HCN* → CH* + N* step on an Ru(0001) surface pre-dosed with 9.8 CH per nm², lateral cell area: 1.02 nm² by RPBE//rev-vdW-DF2 (remark: not checked against measurements) → reaction energy (each species adsorbed separately) -0.58 eV